First-principles data

NiAl (Pm-3m), dissolved Co, rich limits set by the pure elements or spontaneous vacancies, ignoring other compounds; r2SCAN (remark: this method missed its lab check; this route is in doubt); Ni-rich equilibrium activation enthalpy of diffusion via V_Ni, with its most stable site as the zero of energy: 4.33 eV; equilibrium E_a for Al-vacancy-assisted diffusion from the ground-state site, Ni-rich: 3.15 eV; equilibrium E_a for Ni-vacancy-assisted diffusion from the ground-state site, Al-rich: 3.16 eV; Al-rich equilibrium activation enthalpy of diffusion via V_Al, with its most stable site as the zero of energy: 6.21 eV